Simulation summary

Calculations on a (110)-oriented surface of AgGaTeSe (I2₁2₁2₁) with r2SCAN+rVV10 yield a surface energy γ of 0.42 J m-2.

Calculations on a (101)-oriented surface of In₂TeS₄ (I4/m) with r2SCAN yield a surface energy γ of 0.34 J m-2.